monoclinic Pa-Hf compound Pa₅Hf (C2/m) / r2SCAN with the coupling to phonons / Sommerfeld coefficient γ in r2SCAN 39.83 mJ/(mol K²)